First-principles data

According to DFT (PBEsol), Pb3Sn3S4Se2 in P3m1 (-3% uniaxial strain along [11-20]) has an atomic volume of 25.2 Å³/atom.
At the DFT (PBEsol) level, InTa₄C₂As in P6̄m2 shows a minimum optical phonon frequency ω_min at the Γ point (imaginary modes negative) of 71.44 cm⁻¹.
According to PET-OMat-S (machine-learned potential), Ga₃Cu₂Fe in P4/mmm has a formation energy per atom of -0.04 eV atom⁻¹.
At the PET-OMat-S (machine-learned potential) level, Li2HCl in R-3m (+3% biaxial strain in the (0001) plane, other dimensions held) shows a minimum optical phonon frequency ω_min at the Γ point (imaginary modes negative) of 115.6 cm⁻¹.